| Crystal | Space group | Case | Functional | Result |
|---|---|---|---|---|
| trigonal Cr2S3Se | P3m1, trigonal | - | r2SCAN+D3(BJ) | volume 17 Å³/atom |
| hexagonal Rn | P63/mmc, hexagonal | under 3 GPa pressure | HSE12s | computed smallest direct gap 5.804 eV |